First-principles data

hydroxylated m-HfO2(-111) slab with 2.3 singly coordinated and 2.3 bridge-bonded OH groups per nm² of surface, C atom (in C7H12NOZr; bonded to H, 2 C and Zr; one of 5 alike) of the adsorbed product of the step O-Zr(C5H5)(NMe2)2* + H2O → O-Zr(C5H5)(NMe2)(OH)* + HNMe2 (earlier: ZrCp(NMe2)3 binds at O-H and loses NMe2 as HNMe2), surface concentration Γ = 0.76 nm⁻² | PBEsol ΔSCF on r2SCAN+rVV10 geometries (remark: not checked against measurements; the product may have lower forms) | C 1s core-level shift (CLS) vs. C bonded to H, 2 C and Zr in gas-phase ZrCp(NMe2)3 0.03 eV
hydroxylated monoclinic ZrO2(-111), with 4.5 bridging OH per nm², reaction O-H* + (O)2Zr(NEtMe)2* → (O)3Zr(NEtMe)* + HNEtMe (later ligand exchange; following O-H* + Zr(NEtMe)4 → O-Zr(NEtMe)3* + HNEtMe and then O-H* + O-Zr(NEtMe)3* → (O)2Zr(NEtMe)2* + HNEtMe; the grafted Zr is bonded to four O of the surface), 1.33 nm² cell | r2SCAN+rVV10 (remark: may be largely strain) | highest occupied level of the slab relative to the vacuum level after the reaction and removal of any gaseous product -5.13 eV | post-reaction slab LUMO (vs. vacuum, any volatile product removed) -1.95 eV | reaction-induced change in the cell's outward surface dipole, with any gaseous byproduct removed, relative to the surface before the step 0.05 e Å
Ge(100)-(2×1) passivated with one H per dimer atom, in which 4.7 H/nm² have been swapped for Br, reaction H(surface) + 1/2 Br2(g) → Br(surface) + 1/2 H2(g), simulation cell with a 1.28 nm² cross-section parallel to the surface | RPBE//r2SCAN+rVV10 (remark: r2SCAN+rVV10 missed its lab check on metals) | avg. reaction energy, zero to current coverage -1.09 eV
diffusion of P along the Σ11 (113)[1-10] symmetric tilt GB in fcc Ir | RPBE (remark: the same calculation in r2SCAN missed its lab check) | excess energy of P on a substitutional site over the most favorable P configuration there 0.00 eV | ΔE(P_Ir–V_Ir) vs. the lowest-energy P configuration there 0.46 eV | P interstitial(cy) energy relative to the P ground-state configuration there 0.49 eV
amorphous In-Ga-Zn oxide (In:Ga:Zn = 3:1:2), O atom (neighbours Ga at 1.87 Å (which has 4 O), Zn at 2.19 Å (4 O), In at 2.31 Å (5 O), In at 2.35 Å (5 O); 2.79 Å from the defect) at an O vacancy (charge +2; the missing O was bonded to 3 In and 1 Zn; nearest metals In at 2.4 Å, In at 2.4 Å, In at 2.4 Å, Zn at 2.9 Å and In at 3.2 Å) | r2SCAN with a full core hole (remark: such values missed their lab check; a learned potential made the glass) | O K-edge XAS onset shift vs. the same atom in the defect-free structure -0.27 eV | centre-of-gravity shift of the O K-edge absorption spectrum with respect to the same atom in the defect-free cell -0.28 eV
clean Si(100)-p(2×2) surface with asymmetric dimers, C atom (in C12H29N3Ta; bonded to N and 3 C) of reacted Ta(NtBu)(NEt2)3 (split into C12H29N3Ta (on Si) and C4H10N (on Si)), surface concentration Γ = 0.42 nm⁻² | PBEsol ΔSCF on r2SCAN+rVV10 geometries (remark: its lab check passed, but had no case like this; other products may be lower) | C 1s binding energy (referenced to the vacuum level of the adsorbate-free surface, calibrated to one measured line) 291.29 eV
bare GaAs(110), C atom (in C2H6Al; bonded to 3 H and Al; C-Al 1.95 Å) of the adsorbed product of the step AlMe3 → AlMe2* + Me*, coverage 0.74 per nm² | r2SCAN+rVV10 (remark: the product may have lower forms) | d_C-H 1.09 Å | vertical position with respect to the top non-H surface atom prior to adsorption 3.0 Å
amorphous indium gallium zinc oxide with an atomic ratio of In:Ga:Zn = 1:3:6, O atom (neighbours Ga at 1.91 Å (which has 4 O), Zn at 1.92 Å (3 O), Zn at 2.07 Å (4 O), Zn at 2.39 Å (5 O); 2.42 Å from the defect) at an O vacancy holding one H (charge +1; as H on metal; the missing O was bonded to 1 Ga and 3 Zn; nearest metals Ga at 1.7 Å, Zn at 2.0 Å, Zn at 2.1 Å, Zn at 2.6 Å and Zn at 3.4 Å) | HSE06 ΔSCF on r2SCAN geometries (remark: not checked against measurements; a learned potential made the glass; without the cell's charged background, about 0.2 eV higher per unit of positive charge) | O 1s core-level shift (CLS) from the mean O binding energy in the pristine film 0.08 eV
amorphous indium gallium zinc oxide with an atomic ratio of In:Ga:Zn = 10:1:1, O atom (bonded to 3 In at 2.04 to 2.12 Å), pristine, quenched model 5 | LAK on r2SCAN geometries (remark: such values missed their lab check; a learned potential made the glass; the sign means little, as η is near 1) | ¹⁷O quadrupole coupling constant (C_Q) 2.98 MHz
α-quartz SiO2(10-10) with 7.6 vicinal silanols per nm², after adsorbing 4.6 HF per nm², removal of one surface atom as H2O(g), simulation cell with a 1.31 nm² cross-section parallel to the surface | RPBE//r2SCAN+rVV10 (remark: not checked against measurements; an upper bound) | removal energy at the easiest site found, with any ligands taken from the surface 0.48 eV
β-Si3N4(0001) with 6.0 F and 6.0 NH per nm², one impact of a neutral 50 eV Ar atom, incident along the normal, aimed at a point 0.1 Å from the highest Si atom, on a line that passes 0.93 Å from F 1.1 Å above the top and 0.10 Å from Si 0.1 Å below the top, slab at 0 K, depths below the host's highest atom, negative above it | r2SCAN molecular dynamics (remark: one trajectory, not a mean) | depth of the impinging particle after 0.8 fs of simulation time -4.24 Å | depth of the impinging particle after 5 fs of simulation time -3.59 Å | depth of the impinging particle after 9.2 fs of simulation time -2.94 Å | depth of the impinging particle after 13.6 fs of simulation time -2.30 Å | depth of the impinging particle after 18.7 fs of simulation time -1.68 Å | depth of the impinging particle after 25 fs of simulation time -1.13 Å
gaseous CdO, name: cadmium monoxide | G0W0@ωB97X-D3(BJ)//ωB97X-D3(BJ) (remark: spin-contaminated) | ionization energy of occupied level 1, counted from the highest, degenerate levels grouped 8.4 eV
AlN, nitrogen vacancy next to yttrium substituting for aluminum, charge 0, spin 1/2, about Cs symmetry, nucleus: Al with 3 N at 1.87 to 1.92 Å, 2.93 Å from the atom with the most spin | DD-PBE0 on HSE06 geometries (remark: the isotropic part lacks core polarization) | ²⁷Al isotropic hyperfine coupling constant 271 MHz | b(²⁷Al) = (A∥ − A_iso)/2 24.2 MHz
the aqueous cleavage of the Ge-Ge bond of GeH2(OH)-GeH3 (a cluster model of germanium) by water (helped by H3PO4), 3 further explicit waters, etchant at 1 mol/L, direct path with no adduct | B3LYP-D4/C-PCM (remark: this method missed its lab check; ωB97M-V's barriers for Ge and SiGe are far above those from measured etch rates) | free energy difference at 25 °C between the two points that fix the ωB97M-V barrier (upper minus lower) 153.3 kJ/mol
first-order saddle point on the gas-phase ligand-exchange pathway from TaH2Br3 + AlH3 to TaH3Br2 + AlH2Br, spin multiplicity 1, reaction step 1/2 | ωB97X-D3(BJ) | Al-Br bond distance (bond that forms during the reaction) 2.85 Å | MBO of the Al–Br bond that forms in the reaction 0.25
*CH3CCH2 → *CH2CCH2 + *H on NiAl(100) (Al-terminated) | RPBE//rev-vdW-DF2 (remark: not checked against measurements) | reaction energy relative to isolated adsorbed species, without coadsorbate interactions -0.32 eV